Computed values

Q: What does AMSET in r²SCAN with spin-orbit coupling give for Ag2GaBSe4 [I-4] (temperature: 300, carriers: electrons, doping: 19)?
A: The electron mobility at 300 K (AMSET) is 442 cm²/(V s), the AMSET-predicted Seebeck coefficient α at 300 K for 10¹⁹ cm⁻³ electron doping is -95 μV K⁻¹ and the AMSET power factor at 300 K and optimal electron doping is 6.8 μW/(cm K²).

Q: What does AMSET in r²SCAN with spin-orbit coupling give for AgZn2InTe4 [I-4] (temperature: 300, carriers: electrons, doping: 19)?
A: The electron mobility at 300 K (AMSET) is 1062 cm²/(V s), the AMSET-predicted Seebeck coefficient α at 300 K for 10¹⁹ cm⁻³ electron doping is -71 μV K⁻¹ and the AMSET power factor at 300 K and optimal electron doping is 6.9 μW/(cm K²).

Task: estimate the AMSET in r²SCAN with spin-orbit coupling result for ZrSnO4 [Cmmm] (temperature: 300, carriers: electrons, doping: 19).
Answer: electron mobility at 300 K (AMSET) 146 cm²/(V s), AMSET-predicted Seebeck coefficient α at 300 K for 10¹⁹ cm⁻³ electron doping -144 μV K⁻¹ and AMSET power factor at 300 K and optimal electron doping 4.1 μW/(cm K²)

Task: estimate the AMSET in r²SCAN with spin-orbit coupling result for ZnAlAsSe [R3m] (temperature: 300, carriers: electrons, doping: 19).
Answer: electron mobility at 300 K (AMSET) 635 cm²/(V s), AMSET-predicted Seebeck coefficient α at 300 K for 10¹⁹ cm⁻³ electron doping -103 μV K⁻¹ and AMSET power factor at 300 K and optimal electron doping 7.3 μW/(cm K²)